{"formula": "NbO2(ClO2)", "sg": "P21", "xc": "r2SCAN+rVV10", "magnetic moment [μB/atom]": 0.00}
{"formula": "NiAs-type BaO", "sg": "P63/mmc", "xc": "hybrid DFT (HSE06)", "magnetic moment [μB/atom]": 0.00}